First-principles data

r²SCAN+rVV10 gives Sc in place of Al paired with O in place of N at the 180° domain wall on (11-20) in wurtzite AlN (the armchair inversion boundary, charge +1, defect at (0.333, 0.667, 0) and (-0.333, 0.333, 0) of the non-polar parent's cell, one defect per 107 Å² of wall) a shortest bond of O (in its preferred domain) of 1.90 Å and a Bader charge of O (in its preferred domain) of -1.72 e.